We ran HSE06 on r2SCAN geometries on the 4H polytype of SiC (P6₃mc) in which lead occupies 1.56% of the carbon sites (7.6×10²⁰ dopants per cm³) (neutral dopants periodically arranged on hexagonal sites (4 Si neighbors, symmetry 3m), undoped lattice constants from r2SCAN, SOC omitted) (remark: not checked against measurements) and found that its computed host bandgap before doping is 3.136 eV.
We ran r²SCAN on F at the O position adjacent to Si on the Hf site in hafnium orthosilicate (HfSiO4) [I4_1/amd, no. 141] (net charge +1 e) (remark: such values missed their lab check) and found that its ΔEB(O 1s) w.r.t. perfect bulk (initial-state approx., 1 atom, 1.8 Å from defect center) is 0.88 eV, its initial-state EB(defective) − EB(pristine) for O 1s, averaged over 2 atoms 2.0 Å from the defect center is 1.02 eV, its ΔEB(O 1s) w.r.t. perfect bulk (initial-state approx., 1 atom, 2.6 Å from defect center) is -0.68 eV, its ΔEB(O 1s) w.r.t. perfect bulk (initial-state approx., 1 atom, 2.8 Å from defect center) is 1.25 eV, its ΔEB(O 1s) w.r.t. perfect bulk (initial-state approx., 1 atom, 2.9 Å from defect center) is 1.41 eV and its initial-state EB(defective) − EB(pristine) for O 1s, averaged over 2 atoms 3.3 Å from the defect center is 0.35 eV.
We ran rev-vdW-DF2 on Si2Cl6* dissociation to SiCl2SiCl3* + Cl* on the (10-12) face of Si-terminated NbSi2 carrying 3.9 CH3O per nm² (slab area 1.53 × 10⁻¹⁴ cm² per cell) (remark: this method missed its lab check on clean surfaces' barriers; the surface itself rearranges; the layer rearranges into a higher form than its reference, and a lower one may exist; an adsorbed state may be short-lived) and found that its barrier height from the adsorbed reactant to the transition state is 0.58 eV.
When the etch step (*Si)(*SiH)2SiH + F(g) → (*Si)(*SiH)2Si• + HF(g) (F• taking H) on hydrogen-terminated silicon (110) with one Si-H bond per top-layer atom (simulation box with 1.25 nm² in-plane area) is calculated with r2SCAN+rVV10 (remark: this method missed its lab check on barriers; a lower path may exist; no saddle was found; semilocal DFT tends to lower or remove radicals' barriers), the energy barrier measured from the path's initial state is 0.00 eV and the largest forward energy span between any two states of the reaction profile, including desorption is 0.20 eV.
We ran RPBE//rev-vdW-DF2 on the CH3CH2O adsorbate on Rh(111) precovered with acetylacetonate (acac) at an areal density of 1.9 nm⁻² (1.57 nm² cell, acac: acetylacetonate) (remark: the same calculation in rev-vdW-DF2 missed its lab check on clean surfaces; the clean surface's cell may differ in width) and found that its E_ads − E_ads(clean surface), positive if weaker is 0.46 eV.
We ran r2SCAN-D4/SMD//B3LYP-D4 on the aqueous oxidation of the Si-Ge bond of SiH-Ge at a corner of a ten-atom cage cut from silicon and capped with H, as on a (111) face, with Si elsewhere (a cluster model of SiGe) by peracetic acid (one-step oxidation pathway at c_etchant = 1 M, model with 3 additional explicit H₂O) (remark: this method missed its lab check; ωB97M-V's barriers for Ge and SiGe are far above those from measured etch rates) and found that its Gibbs free energy barrier at 25 °C (largest rise from the reactants or any preceding minimum) is 79.8 kJ/mol and its lg(k/s⁻¹) per bond from Eyring theory at 25 °C and c(etchant) = 1 mol/L is -1.2.
When a P interstitial in ordered Mg0.75Cd0.25Te [P-43m, no. 215] (chemically ordered alloy) is calculated with HSE06 (remark: a lower state may be missing; the guest may have taken a host atom's site; a charge may not be stable; this method missed its lab check), the q_max (stable charge states) is 3 e.
When tungsten carbide (WC) [P-6m2, no. 187] (WC prototype, tensile loading in the [0001] direction at fixed hydrostatic pressure P = 8 GPa, other stresses relaxed, stress and strain referenced to equilibrium at P) is calculated with r²SCAN (remark: past the first instability in r2SCAN), the transverse strain along [2-1-10] at 30% tensile strain is -4.7 %, the transverse strain along [2-1-10] at 32.5% tensile strain is -5.1 % and the transverse strain along [2-1-10] at 35% tensile strain is -5.6 %.